DFT results

## sinoite (disilicon dinitride oxide), pair made of a fluorine dopant on an oxygen site and the nitrogen vacancy, spin-1/2 center with charge +1 and roughly C1 symmetry
DD-PBE0 on HSE06 geometries results
remark: this charge is never the stable one
total spin-up minus spin-down population of the F atoms: 0.02 electrons
total spin-up minus spin-down population of the N atoms: 0.19 electrons
total spin-up minus spin-down population of the O atoms: 0.08 electrons
total spin-up minus spin-down population of the Si atoms: 0.72 electrons

## rutile osmium(IV) oxide, after r2SCAN structural relaxation
r2SCAN + Boltzmann transport with a constant relaxation time results
remark: this method missed its lab check on Hall coefficients for a constant mean free path; a component's sign depends on the scattering that is assumed
normal Hall coefficient at 295 K (low field along a, negative for n-type conduction): 2.58 ×10⁻¹⁰ m³/C
initial slope dρ_H/dB of the ordinary Hall resistivity at 295 K for B ∥ c (negative if electron-like): -1.41 ×10⁻¹⁰ m³/C
direction-averaged initial slope dρ_H/dB of the ordinary Hall resistivity at 295 K (negative if electron-like): 1.25 ×10⁻¹⁰ m³/C

## Si(100)-(2×1) surface with all dimers doubly occupied by F (one per dimer atom), recoil ejection of SiF from the surface, kick 25° from the outward normal at a random open azimuth to the group SiF as a whole, which has 3 Si-Si bonds to the surface and whose Si lies 1.51 Å below the highest atom, 1.18 nm² cell at 0 K
r2SCAN molecular dynamics results
remark: not checked against measurements
residual outward E<sub>trans</sub> of escaped SiF (est., E<sub>recoil</sub> = 8.762 eV): 0.07 eV
residual outward E<sub>trans</sub> of escaped SiF (est., E<sub>recoil</sub> = 9.244 eV): 0.45 eV
residual outward E<sub>trans</sub> of escaped SiF (est., E<sub>recoil</sub> = 9.956 eV): 1.14 eV

## amorphous In-Ga-Zn oxide (In:Ga:Zn = 3:2:1), O atom (neighbours Ga at 1.85 Å (which has 4 O), Zn at 1.96 Å (4 O), In at 2.07 Å (4 O); 3.66 Å from the defect) at an O vacancy holding one H (charge 0; as H on metal; the missing O was bonded to 3 In; nearest metals In at 2.0 Å, In at 2.3 Å, In at 2.5 Å, In at 3.0 Å and In at 3.5 Å)
DFT (r2SCAN) results
remark: not checked against measurements; a learned potential made the glass; it may ionize in a larger cell; this form is never the stable one in HSE06
¹⁷O isotropic hfcc: -66.6 MHz
¹⁷O hyperfine tensor eigenvalue closest to zero: -54.4 MHz
principal value of A(¹⁷O) with the second-largest magnitude: -54.7 MHz
principal ¹⁷O hyperfine coupling constant of largest magnitude: -90.6 MHz

## monoclinic Hf<sub>0.5</sub>Zr<sub>0.5</sub>O<sub>2</sub>, space group P21/c, doped with aluminum (12.5% of cation sites) and containing 3.12% compensating oxygen vacancies, relaxed lattice parameters and positions (zero stress), one Hf<sub>14</sub>Zr<sub>14</sub>Al<sub>4</sub>O<sub>62</sub> SQS, no configurational averaging
DFT (r2SCAN) results
remark: not checked against measurements
smallest pseudocubic lattice constant: 5.070 Å
intermediate pseudocubic lattice parameter: 5.173 Å
pseudocubic long-axis length: 5.261 Å

## unsupported 5-cation-layer Hf<sub>0.5</sub>Zr<sub>0.5</sub>O<sub>2</sub> (111) slab cleaved from the monoclinic P21/c phase, Hf/Zr/Hf/Zr plane sequence, 4 substitutional NH on O sites per side per 49 Å² cell
r2SCAN+rVV10 results
remark: not checked against measurements
surface energy (mean of both faces, relative to the crystal and free NH3 and H2O at 0 K): 3.1 J/m2
energy above the monoclinic bulk (space group P21/c), with NH<sub>3</sub> and H<sub>2</sub>O referenced to the free molecules at 0 K: 938.3 meV per cation
energy of reaction of the bare film with NH<sub>3</sub> to release H<sub>2</sub>O, per O replaced by NH (exothermic if negative): 1.090 eV

## low-density a-InGaZnO<sub>4</sub> (ρ = 4.75 g/cm³), O atom (bonded to 1 In, 1 Ga and 1 Zn at 1.83 to 2.06 Å), defect-free, melt-quenched sample 7
LAK on r2SCAN geometries results
remark: such values missed their lab check; a learned potential made the glass; the sign means little, as η is near 1
¹⁷O C_Q: 4.99 MHz

## single gas-phase pair of neutral He and Cl atoms, lowest-lying state found, measured from the free-atom dissociation limit
scalar-relativistic PBE0 results
remark: not checked against measurements
potential energy of interaction with the atoms 0.6 Å apart: 67.62 eV
potential energy of interaction with the atoms 0.7 Å apart: 39.94 eV
potential energy of interaction with the atoms 0.8 Å apart: 25.10 eV
potential energy of interaction with the atoms 0.9 Å apart: 16.96 eV
potential energy of interaction with the atoms 1 Å apart: 11.84 eV
potential energy of interaction with the atoms 1.1 Å apart: 8.346 eV

## fluorine substituting for oxygen in amorphous indium zinc oxide with In:Zn = 5:1, 3-fold O site, pre-defect distances 1.86/1.98 Å to Zn and 2.04 Å to In
DFT (r2SCAN) results
remark: a learned potential made the glass; not checked against measurements; one site in one model; the ion has left its site, so it's more like an interstitial near a neutral vacancy; in a larger cell the conduction band may take its electrons; includes a lasting rearrangement of the glass
transition level ε(+/−) measured down from the CBM: -0.77 eV

## near-interface trivalent silicon (two Si back bonds, one O back bond), HfO<sub>2</sub>/SiO<sub>2</sub> bilayer on Si(001), 0.6 Å into the Si from interface 1, the upper (001) face of Si against SiO2, total charge 0, reaction: Si• + NH3 → Si-NH2 + H
HISS results
remark: one path at one site in one model; the bonds that change differ from those named; the released atom ends up bonded, not free; may include a change elsewhere in the stack; not checked against measurements
energy of the transition state with respect to the neutral dangling bond plus free NH<sub>3</sub>: 0.76 eV

## amorphous SiO<sub>2</sub> with a surface OH concentration of 4.1 per nm², reaction O-H* + O-InMe2* → (O)2InMe* + CH4 (later ligand exchange; following O-H* + InMe3 → O-InMe2* + CH4; the grafted In is bonded to one O of the surface), lateral cell area of 1.45 nm²
ωB97M-V//r2SCAN+rVV10 results
remark: not checked against measurements; one patch of a glass that a learned potential made
reaction energy to the separated products: -0.12 eV
ΔE(ads. products), pre-desorption reaction energy: 0.02 eV

## RuAl(110) (clean surface), surface Ru atom (bonded to 6 Al and 4 Ru, and to Br of the adsorbate; 0.1 Å above the adsorbate-free surface's top heavy atom; one of 5 alike) beside reacted TiBr4 (split into Br3Ti (on Al and Ru) and Br (on Ru)), adsorbed at an areal density of 1.00/nm²
RPBE ΔSCF on r2SCAN+rVV10 geometries results
remark: its lab check passed, but had no case like this; its calibration, in a metal, may not carry over; other products may be lower
ruthenium 3d5/2 electron binding energy below the Fermi level after calibration against a single experimental peak: 278.74 eV

## WSi<sub>2</sub> (tungsten silicide) [I4/mmm, #139], gold diffusing by the vacancy mechanism, substituting for Si, as a complex with a vacant Si site
optB86b-vdW on r2SCAN geometries results
remark: not checked against measurements; may not be converged with the cell's size
solute–vacancy binding energy (positive = attractive): -0.19 eV

## amorphous In-Ga-Zn oxide (In:Ga:Zn = 2:1:1), In atom (bonded to 4 O; to 5 O without the defect; 2.65 Å from the defect) at an O vacancy holding two H (charge 0; as two H on metals; the missing O was bonded to 4 In; nearest metals In at 1.9 Å, In at 2.4 Å, In at 2.6 Å, In at 3.5 Å and In at 3.6 Å)
DFT (r2SCAN) results
remark: not checked against measurements; a learned potential made the glass; includes a lasting rearrangement of the glass; with the core hole its sign may differ
In 1s BE shift (initial state only) vs. mean In BE of the defect-free film: 0.56 eV
initial-state In 1s core-level shift (CLS) from the same atom's binding energy in the pristine structure: 0.34 eV

## heavily nitrogen-doped Si<sub>3</sub>Ge (P-4m2) with 12.5% germanium-site substitution (1.5×10²¹ cm⁻³), ordered alloy, periodic array of neutral dopants, at the undoped r2SCAN lattice, site symmetry m, no spin-orbit coupling
DFT (r2SCAN) results
remark: not checked against measurements; another form is close in energy, and other methods may prefer it
shift of the lowest minority-spin VBM-derived level upon doping: -0.143 eV
spectral weight of the lowest VBM-derived level (minority spin): 45 %
energy shift on doping of the second-lowest component of the split valence band maximum in the minority-spin channel: -0.062 eV
minority-spin spectral weight carried by the second-lowest level arising from the splitting of the valence band maximum (VBM): 30 %

## Ru(0001) with 1 ML of H in fcc sites, C atom (in C4H10AlO; bonded to 3 H and Al) of reacted AlMe2(OiPr) (split into C4H10AlO (on Ru) and CH4 (with H from the slab, with no bond to the surface)), adsorbed at an areal density of 0.99/nm²
r2SCAN ΔSCF on r2SCAN+rVV10 geometries results
remark: not checked against measurements; other products may be lower
binding-energy shift of the C 1s photoelectron peak, vacuum-referenced by adding the adsorbate-free surface's work function, relative to C attached to 3 H and one Al in gas-phase Me2AlOiPr: -1.30 eV
initial-state part of the C 1s shift (relative to C bonded to 3 H and Al in gaseous AlMe2(OiPr), after adding the adsorbate-free surface's work function): 0.56 eV
final-state (screening) part of the C 1s shift (relative to C bonded to 3 H and Al in gaseous AlMe2(OiPr), after adding the adsorbate-free surface's work function): -1.86 eV

## gas-phase dissociation ZnH(OEt)⁻ → ZnH⁻ + OEt
ωB97M-V//ωB97X-D3(BJ) results
remark: not checked against measurements; a structure keeps a stray imaginary mode; the ion is at best metastable
fragmentation energy at 0 K: 2.73 eV

## yttrium aluminum garnet (Y<sub>3</sub>Al<sub>5</sub>O<sub>12</sub>), magnesium dopant on an yttrium site
hybrid DFT (HSE06) results
remark: a charge may not be stable; the host's gap may be too narrow; not checked against measurements
transition level ε(0/−) measured from the VBM: 0.98 eV
transition level ε(0/−) measured down from the CBM: 5.31 eV

## hydroxylated MgO(111), with 13.1 bridging OH per nm², after adsorbing 2.2 HF per nm², 0.92 nm² cell
r2SCAN+rVV10 results
remark: a rebuilt layer, which a real surface needn't reach
ΔE<sub>vac</sub> vs. the unmodified surface (referenced to the potential deep in the slab): 1.27 eV

## RhTe2 [Pa-3], r2SCAN structure
DFT (PBEsol) results
ballistic conductance per unit area across the (001) plane: 0.511 ×10¹⁵ S/m²
ballistic conductance per unit area across the (110) plane: 0.517 ×10¹⁵ S/m²
ballistic conductance per unit area across the (111) plane: 0.506 ×10¹⁵ S/m²

## aqueous conversion of [Bi(NH3)2(OH)(H2O)3]²⁺ (roughly octahedral, singlet) to [Bi(NH3)2(OH)(H2O)2]²⁺ (square pyramidal, singlet), balanced with H2O(l)
LC-ωPBE-D3(BJ)/SMD//B3LYP-D4 with no outer waters results
remark: not checked against measurements
standard Gibbs energy difference (products − reactants) at 25 °C: -4.0 kJ/mol

## decomposition of CH<sub>2</sub>CHC* to CHCHC* and H* on the Sc/Si-terminated (010) surface of ScSi indexed with c < a < b
r2SCAN+rVV10//rev-vdW-DF2 results
remark: not checked against measurements
ΔE<sub>rxn</sub> (species adsorbed separately): -0.23 eV

## layered hexagonal (held flat) Al0.75Sc0.25N with Ge on 18.8% of the cation sites and compensating vacancies on 6.25% of the cation sites, stress-free, one quasi-random Al24Sc12Ge9N48 cell
r2SCAN+rVV10 results
mean Bader charge on Al atoms: 2.51 e
mean Bader charge on Ge atoms: 2.10 e
mean Bader charge on Sc atoms: 1.90 e
mean Bader charge on N atoms: -2.12 e

## C2_ads → 2 C<sub>ads</sub> on NiSi<sub>2</sub>(111) (Si-term.)
r2SCAN+rVV10//rev-vdW-DF2 results
remark: not checked against measurements
ΔE<sub>rxn</sub> (species adsorbed separately): 2.49 eV